First-principles data

PET-OMat-S (machine-learned potential) predicts that SnGeSi4 (P3m1) has a compression modulus of 69 GPa. GAM predicts that Al5P2AsSb2 (No. 119) has a compression modulus of 61 GPa. DFT-PBEsol gives AgHg2AlSe3S (No. 8) a compression modulus of 56 GPa. DFT-PBEsol gives ZrTiPdPtSi2 (No. 24) a compression modulus of 163 GPa.